DFT results

Task: estimate the r2SCAN meta-GGA result for ordered NaBa0.5Sr0.5Sb (space group P-4m2, tetragonal).
Answer: lowest optical phonon frequency at Γ (imaginary shown as negative) 52.97 cm-1, average electronic part of the relative permittivity 6.052 and static refractive index n(0) averaged over directions 2.460

Q: What does PET-OMat-S (machine-learned potential) give for ordered Mg0.25Cd0.75S0.25Se0.75 (space group R3m, rhombohedral) (+2% (0001) biaxial strain, out-of-plane dimension fixed) (remark: without LO-TO splitting)?
A: The highest-frequency Γ mode without LO–TO splitting is 281 cm-1.

Task: estimate the DFT (PBEsol) result for LiKCsP (space group R3m, rhombohedral).
Answer: compression modulus 6 GPa

Task: estimate the PET-OMAD-S (machine-learned potential) result for ordered Sc0.5Al0.5N (space group R-3m, rhombohedral).
Answer: shear modulus (VRH average) 161.7 GPa, VRH-averaged elastic modulus E 390.5 GPa, elastic modulus C11 456.6 GPa, elastic modulus C12 117.9 GPa, elastic modulus C13 86.84 GPa and elastic modulus C33 508.4 GPa

Q: What does HSE06 hybrid DFT give for PtTi3N (space group Pm-3m, cubic) (cell parameters taken from Cr3PtN)?
A: The computed electronic band gap is 0.00 eV.

Task: estimate the SevenNet-0 (machine-learned potential) result for Ti2BiNaO6 (space group R3, rhombohedral).
Answer: formation energy from the elements -2.47 eV per atom

Q: What does DFT (PBEsol) give for Sr2Zn4AlInSi2 (space group C2)?
A: The average nearest-neighbor distance around Al (CN = 4) is 2.558 angstrom and the average nearest-neighbor distance around In (CN = 4) is 2.684 angstrom.

Task: estimate the Stillinger-Weber (force field) result for CdHg2Zn2Se5 (space group I-4m2) (+2% biaxial strain in the (001) plane).
Answer: strain energy per atom 5.385 meV/atom and mean in-plane stress σ∥ (positive = tensile) 1.648 GPa

Q: What does DFT (PBEsol) give for GaHg2KSe4 (space group I-4, tetragonal)?
A: The formation energy from the elements is -0.45 eV per atom.

Task: estimate the r2SCAN meta-GGA result for In3SbTe2 (space group Immm, orthorhombic) (at a pressure of 2 GPa) (remark: without LO-TO splitting).
Answer: highest-frequency Γ mode without LO–TO splitting 137 cm-1

Task: estimate the SCAN+rVV10 result for Zn2AuTa (space group Fm-3m, cubic).
Answer: cell volume per atom 15.0 Å³ per atom

Task: estimate the DFT (PBEsol) result for PdCo3C (space group Pm-3m, cubic).
Answer: density of states within about 0.2 eV of the Fermi energy 1.210 states/eV per atom, near-EF spin polarization -39.84 % and highest spin moment of any atom 1.043 Bohr magnetons

Task: estimate the r2SCAN meta-GGA result for GaHg2CuS4 (space group I-4, tetragonal).
Answer: cell volume per atom 22.0 Å³ per atom

Q: What does DFT (PBEsol) give for BiCd6Ba2Sb (space group Amm2, orthorhombic) (cell parameters taken from Ba2In6BiSb)?
A: The lowest optical phonon frequency at Γ (imaginary shown as negative) is 34.38 cm-1.

Q: What does r2SCAN meta-GGA give for TaAu3S4 (space group P-43m, cubic)?
A: The formation energy from the elements is -0.40 eV per atom.

Q: What does r²SCANh give for Zn2GeO4 (space group Imma, orthorhombic) (cell parameters taken from Zn2SiO4)?
A: The computed minimum vertical band gap is 3.012 eV.
In the lab, unstrained Zn2GeO4 (willemite, R-3) shows a band gap of 4.6 eV.